First-principles data

Task: estimate the r2SCAN+rVV10 result for CuAg2SbO4 (No. 65).
Answer: net moment 0.00 μB per atom

Q: What does r2SCAN meta-GGA give for triclinic Cu$_{5}$MoO$_{4}$ (P$\bar{1}$, No. 2)?
A: The density is 6.86 g/cm³, the energy above competing phases is 115 meV/atom, the cohesive energy is 4.52 eV/atom and the states at Fermi level is 0.24 per eV per atom.

Q: What does r2SCAN+rVV10 give for monoclinic LaAuS (C2/m, No. 12) (remark: the magnetic order is undecided)?
A: The net moment is 0.02 μB per atom.

Task: estimate the r2SCAN meta-GGA result for orthorhombic LuFeCo (Imma, No. 74).
Answer: volume 15.3 Å³ per atom